Calculated properties

C6H6In2F2Se4 in P-1, pressurized to 1 GPa
functional: r2SCAN+D4
volume: 15.5 Å³/atom

Zr3PdNiCuAl3 in P-6, (11-20) biaxial strain, ε = +1.5%
functional: r2SCAN
volume: 16.9 Å³/atom

FeCoNi2 in I4/mmm, (001) biaxial strain, ε = +1.2%
functional: EAM (force field)
volume: 11.2 Å³/atom

AgCu2S2O10 in C2/m
functional: r2SCAN
remark: doubtful: a label or description may not fit the structure that was computed
volume: 12.0 Å³/atom